DFT results

bare monoclinic HfO2 (-111) slab, band of the antisymmetric C-H stretch of CH3 bonded to N (the lower in wavenumber of 2 such; one mode per cell) at the reacting site after the step SiMe3(NMe2) → SiMe3* + NMe2*, 1.3 nm² surface cell by GGA-PBEsol (remark: not checked against measurements; the product may have lower forms; rough, from few k-points) → infrared intensity (per cell, summed over both in-plane directions) 94 km/mol
the gas-phase dissociative electron attachment e⁻ + MgCl(OEt) → Mg(OEt)⁻ + Cl by r2SCAN-D4//ωB97X-D3(BJ) (remark: not checked against measurements) → thermochemical threshold energy at 0 K 3.62 eV
hydroxylated α-cristobalite SiO2(101) (single silanols, 4.9 OH/nm²), I atom (in H2HfI2N; bonded to Hf; one of 2 alike) of the adsorbed product of the step O-HfI3* + NH3 → O-HfI2(NH2)* + HI (earlier: HfI4 binds at O-H and loses I as HI), at a coverage of 0.61/nm² by PBEsol ΔSCF on r2SCAN+rVV10 geometries (remark: not checked against measurements; the product may have lower forms) → core-level I 3d5/2 binding-energy shift (relative to I bonded to Hf in gaseous HfI4) -0.97 eV
Ag-substituted Cu(111) with 25% Ag in the first atomic layer by r2SCAN+rVV10 (remark: the added element's arrangement is assumed) → work function 4.86 eV
AlHBr2 adsorbed on the Mo(110) surface by detailed balance with unit sticking on optB88-vdW//rev-vdW-DF2 (remark: the same calculation in rev-vdW-DF2 missed its lab check on binding energies; some starts fell apart, so it may be short-lived) → log10 of the desorption rate constant in s⁻¹ (200 °C) -12.8, log10 of the desorption rate constant in s⁻¹ (300 °C) -7.7, log10 of the desorption rate constant in s⁻¹ (400 °C) -4.1
AlN (P63mc), single N vacancy at a mixed ⟨c+a⟩ TD, Burgers vector b = 1/3⟨11-23⟩, ξ ∥ [0001], glide plane (1-100), most stable core structure found, defect spacing of 10.0 Å along the dislocation line by HSE06 on r2SCAN geometries (remark: not checked against measurements) → transition level above the bulk valence band (-2/-3, at the core) 3.94 eV, transition level above the bulk valence band (+3/+2, in the bulk) 0.79 eV, transition level above the bulk valence band (+2/+1, in the bulk) 0.89 eV, transition level above the bulk valence band (+1/0, in the bulk) 4.23 eV, transition level above the bulk valence band (0/-1, in the bulk) 4.75 eV, transition level above the bulk valence band (-1/-2, in the bulk) 5.45 eV
amorphous In-Ga-Zn-O (In:Ga:Zn = 5:1:3), O atom (bonded to 4 In; 2.50 Å from the defect) at interstitial H (charge -1; as H on metal; nearest metals In at 2.0 Å, In at 2.1 Å, In at 2.3 Å, Zn at 2.8 Å and Ga at 3.4 Å) by r²SCAN (remark: such values missed their lab check; a learned potential made the glass; usually not the lowest form at this charge) → quadrupole coupling C_Q of ¹⁷O -2.23 MHz, field-gradient asymmetry η 0.85
amorphous In-Zn oxide (In:Zn = 1:5), In atom (neighbours O at 2.04, 2.10, 2.17 and 2.33 Å; H at 1.80 and 2.35 Å; nearest metal Zn at 2.98 Å; 1.8 Å from the defect) at an O vacancy holding two H (charge 0; as two H on metals; the missing O was bonded to 3 In; nearest metals In at 2.0 Å, In at 2.3 Å, In at 2.8 Å, Zn at 3.5 Å and Zn at 3.6 Å) by HSE06 on r2SCAN geometries (remark: such values missed their lab check, which had only other elements; a learned potential made the glass) → quadrupole coupling C_Q of ¹¹⁵In 392 MHz, field-gradient asymmetry η 0.39